[HSE06] O interstitial near the amorphous HfO2/amorphous Al2O3 interface, depth of 5.1 Å in amorphous Al2O3 from interface 2, 2 O neighbor(s) in charge state +2, 3 Al neighbor(s) in charge state -2 (remark: one site in one model; shallow levels aren't counted; includes a wider rearrangement of the stack; the defect moves or rebonds away from this site; its depth differs with its charge): stable defect charge at EF − EV = 0, with EV that of a-HfO2 = 2 e, most stable charge state when EF lies at the CBM of a-HfO2 = -2 e
[HSE06] V_O + 2 H near the amorphous HfO2/amorphous SiO2 interface, model 2, distance from interface 1 into the amorphous HfO2: 0.3 Å (remark: one site in one model; shallow levels aren't counted; the passivant doesn't stay bonded at the defect; includes a wider rearrangement of the stack; its depth differs with its charge): stable defect charge at EF − EV = 0, with EV that of a-HfO2 = 4 e, most stable charge state when EF lies at the CBM of a-HfO2 = 0.00 e